Calculated properties

Formula & Space group & System & Method & Remark & Result \\
\hline
hafnium nickel silicide Hf$_{2}$Ni$_{3}$Si$_{4}$ & #64 & biaxial ε$_{∥}$ = +3%, (001) plane & PW91 & - & electronic density of states near the Fermi level (within about 0.4 eV) 0.433 states/eV per atom \\
titanium niobium aluminum carbide Ti$_{3}$Nb$_{3}$Al$_{2}$C$_{4}$ & #156 & - & LDA (VWN) & - & electronic density of states near the Fermi level (within about 0.4 eV) 0.363 states/eV per atom \\
vanadium tungsten silicide VW$_{3}$Si$_{8}$ & #71 & - & PBEsol & doubtful: the average over energy may be far from the value at the Fermi level itself, and can even change the other way & electronic density of states near the Fermi level (within about 0.4 eV) 0.246 states/eV per atom \\
cubic SrVO3 & Pm-3m & spins alternating (110) planes & PBEsol & - & electronic density of states near the Fermi level (within about 0.4 eV) 0.328 states/eV per atom; relative energy vs. FM start -12.43 meV per V atom \\